First-principles data

## tetragonal LaScPt (I4/mmm)
r2SCAN results
formation energy: -0.96 eV per atom

## rhombohedral Ba₃AgTaO₆ (R-3c)
r2SCAN results
formation energy: -2.75 eV per atom

## Mg4ZnO5 (C2/m)
r2SCAN results
formation energy: -2.69 eV per atom

## orthorhombic LuOs₂BeC (Cmcm)
r2SCAN results
formation energy: -0.39 eV per atom

## monoclinic Na₇Lu₈AuS₁₆ (C2)
r2SCAN results
formation energy: -2.01 eV per atom

## half-Heusler HfRhSb
r²SCAN+D4 results
formation energy: -1.05 eV per atom

## hexagonal Cu₆ZnSn (P-6m2)
r2SCAN results
formation energy: 0.00 eV per atom

## KCoS2 (P-3m1)
r²SCAN+rVV10 results
formation energy: -0.82 eV per atom

## ScIr3B4 (P63/m)
r2SCAN results
formation energy: -0.63 eV per atom

## CsCo2P2 (I4/mmm)
r²SCAN+rVV10 results
formation energy: -0.59 eV per atom

## monoclinic BiScO₄ (P2/c)
r²SCAN+rVV10 results
formation energy: -2.21 eV per atom

## rhombohedral Pa₃O₄N₂Br (R3m), no spin
PBE results
formation energy: -2.79 eV per atom